{"compound": "MgZnO2", "space_group": "R-3m", "system": "(10-10) surface, 4.3 Å film", "method": "HSE06+D3(BJ)", "computed band gap Eg [eV]": 2.11, "measured": "Mg0.5Zn0.5O (alloy): band gap = 4.5 eV (film)"}